Relaxed structures from a DFT study of the aqueous cleavage of the Si-O bond of Si(OH)3-OB(OH)2 (a cluster model of borosilicate glass) by OH⁻ with N(CH3)4⁺; 3 further explicit waters, its parts already together

They can include metastable forms and fragments. Learned potentials proposed many of the starting structures.

The reactants' complex (1 B, 4 C, 24 H, 1 N, 10 O and 1 Si atoms, singlet), relaxed in B3LYP-D4 in a continuum of water:
41
pbc="F F F"
O 2.151 -2.14 1.54
B 1.832 -1.402 0.424
O 2.581 -0.28 0.181
O 0.804 -1.79 -0.401
Si 0.268 -1.037 -1.806
O 0.324 -2.18 -2.987
O -1.33 -0.74 -1.598
O 1.183 0.248 -2.053
O 2.898 -2.65 -3.807
C -0.474 1.153 1.611
N -1.527 0.438 2.404
C -1.439 0.856 3.84
C -2.882 0.783 1.864
C -1.314 -1.043 2.299
O -2.155 1.852 -1.628
O 0.416 2.711 -1.649
O 3.292 0.037 -3.614
H 1.579 -2.914 1.647
H 2.233 0.139 -0.651
H 1.226 -2.43 -3.307
H -1.643 0.2 -1.579
H 0.733 2.963 -0.77
H 3.158 -1.692 -3.805
H -0.555 0.841 0.566
H 0.508 0.885 2.015
H -0.645 2.232 1.698
H -1.6 1.939 3.898
H -0.443 0.597 4.218
H -2.213 0.324 4.406
H -3.638 0.268 2.469
H -2.936 0.451 0.822
H -3.016 1.87 1.927
H -1.381 -1.328 1.244
H -0.32 -1.279 2.694
H -2.091 -1.546 2.887
H 4.059 0.29 -3.079
H -1.261 2.282 -1.589
H 2.976 -2.935 -4.73
H 2.496 0.155 -3.009
H -2.594 2.106 -0.802
H 0.74 1.765 -1.787

The products' complex (1 B, 4 C, 24 H, 1 N, 10 O and 1 Si atoms, singlet), relaxed in B3LYP-D4 in a continuum of water:
41
pbc="F F F"
O 0.864 -2.806 2.439
B -0.12 -2.194 1.685
O -1.191 -1.635 2.326
O 0.075 -2.212 0.332
Si -1.105 -0.205 -2.552
O -1.555 -1.078 -1.301
O -1.42 1.39 -2.202
O -1.892 -0.576 -3.968
O 0.469 -0.379 -2.99
C 2.094 0.739 1.632
N 1.287 1.865 1.06
C 1.499 3.099 1.884
C -0.166 1.496 1.078
C 1.721 2.123 -0.351
O -3.12 -3.222 -1.603
O -2.96 -0.327 0.762
O 2.195 -1.607 -1.264
H 0.679 -2.766 3.389
H -1.856 -1.178 1.746
H -0.603 -1.748 -0.265
H -1.211 2.038 -2.891
H -2.85 -0.431 -3.979
H 1.1 -0.812 -2.363
H 1.756 0.554 2.658
H 3.151 1.028 1.622
H 1.936 -0.15 1.012
H 1.176 2.891 2.911
H 0.901 3.912 1.454
H 2.564 3.355 1.861
H -0.463 1.302 2.114
H -0.304 0.598 0.469
H -0.742 2.329 0.662
H 2.784 2.391 -0.344
H 1.559 1.212 -0.937
H 1.12 2.946 -0.755
H -2.634 -3.848 -2.159
H -2.518 -2.43 -1.527
H -3.816 -0.777 0.711
H -2.485 -0.557 -0.095
H 1.53 -1.914 -0.601
H 2.552 -2.417 -1.658

An intermediate (1 B, 4 C, 24 H, 1 N, 10 O and 1 Si atoms, singlet), relaxed in B3LYP-D4 in a continuum of water:
41
pbc="F F F"
O -2.654 -2.726 -2.245
B -1.546 -1.906 -2.16
O -0.608 -2.087 -3.166
O -1.366 -0.985 -1.188
Si -2.182 -0.513 0.324
O -3.56 -1.384 -0.151
O -2.928 -0.032 1.849
O -2.026 1.117 -0.115
O -0.967 -1.267 1.231
C 2.377 -0.978 -1.143
N 2.373 0.521 -1.136
C 1.857 1.011 0.183
C 1.485 1.026 -2.234
C 3.768 1.025 -1.348
O -2.216 0.027 4.432
O -0.728 2.641 1.863
O 0.269 0.312 3.168
H -3.255 -2.471 -1.509
H 0.151 -1.496 -3.063
H -4.248 -1.425 0.528
H -3.6 0.655 1.743
H -1.607 1.225 -0.982
H -0.316 -1.71 0.668
H 1.351 -1.328 -0.988
H 3.028 -1.328 -0.332
H 2.755 -1.321 -2.113
H 2.514 0.638 0.976
H 0.842 0.629 0.321
H 1.853 2.107 0.171
H 0.47 0.656 -2.055
H 1.867 0.651 -3.191
H 1.503 2.122 -2.218
H 4.402 0.645 -0.537
H 3.748 2.121 -1.336
H 4.128 0.66 -2.317
H -2.388 -0.844 4.819
H -2.504 -0.048 3.48
H -0.316 1.908 2.37
H -1.208 2.171 1.146
H -0.461 0.239 3.82
H -0.059 -0.261 2.437
